Calculated properties

According to LMBJ, orthorhombic Mg₂PdO₄ in Cmmm, no. 65 has a calculated widest gap near the Fermi level of 3.294 eV and a calculated gap between filled and empty levels of 3.294 eV.

At the LDA level, a neutral native Cr interstitial (Crᵢ) in monoclinic KCrC₄H₄O₁₀ in C2/m, no. 12 (40-atom supercell) shows a calculated widest gap near the Fermi level of 0.654 eV and a calculated gap between filled and empty levels of 0.654 eV.

At the HSE06 level, a neutral S-site vacancy (V_S) (site 4 of 5) in monoclinic MgZn₅S₅Se in Cm, no. 8 (36-atom supercell) shows a calculated widest gap near the Fermi level of 2.859 eV and a calculated gap between filled and empty levels of 2.859 eV.

According to rVV10, monoclinic CoC₆N₆H₈O₂ in C2/m, no. 12 (remark: doubtful) has a calculated widest gap near the Fermi level of 1.185 eV.

At the HSE06 level, rhombohedral Sr₂SbBr in R3̄m, no. 166 shows a calculated widest gap near the Fermi level of 1.586 eV and a calculated gap between filled and empty levels of 1.586 eV.

According to DD-r2SCANH, a neutral P-on-S antisite (site 5 of 6) in NaYP2S6 in P-1 (40-atom cell) (remark: doubtful) has a calculated widest gap near the Fermi level of 2.553 eV.

According to HSE06, a substitutional Hf impurity at the Ca site (Hf_Ca) in orthorhombic Ca₂SnO₄ in Pbam, no. 55 (1 of 8 replaced) has a calculated widest gap near the Fermi level of 2.277 eV and a calculated gap between filled and empty levels of 1.622 eV. In experiments on undoped Ca2SnO4 (Pbam), the band gap is 5.05 eV.

At the HSE06+D3 level, monoclinic Sb₂AsS₂ in C2/m, no. 12 shows a calculated widest gap near the Fermi level of 0.585 eV and a calculated gap between filled and empty levels of 0.585 eV.

According to PBEsol, a substitutional As impurity at the Pb site (As_Pb) in galena (PbS) in Fm3̄m, no. 225 (1 of 16 replaced) has a calculated widest gap near the Fermi level of 0.395 eV and a calculated gap between filled and empty levels of 0.000 eV. Experiment gives undoped PbS (Fm-3m) a band gap of 0.4 eV (bulk).

At the N12-SX level, a neutral Ga-site vacancy (V_Ga) (site 2 of 2) in monoclinic BaGa₄O₇ in C2/c, no. 15 (24-atom supercell) shows a calculated widest gap near the Fermi level of 1.988 eV, a calculated gap between filled and empty levels of 1.988 eV, a net spin moment of the cell of 3 μB and a largest spin moment on one atom of 0.776 μB.

At the HSE06 level, a substitutional N impurity at the O site (N_O) in a sheet of CdSn₂O₂Br₂ (doped with 25% nitrogen) shows a calculated widest gap near the Fermi level of 2.703 eV and a calculated gap between filled and empty levels of 0.000 eV.

According to r2SCAN+rVV10, a substitutional Ge impurity at the As site (Ge_As) in orthorhombic ordered In₀.₇₅Al₀.₂₅P₀.₇₅As₀.₂₅ in Pmm2, no. 25 (1 of 4 replaced) has a calculated widest gap near the Fermi level of 0.962 eV and a calculated gap between filled and empty levels of 0.000 eV.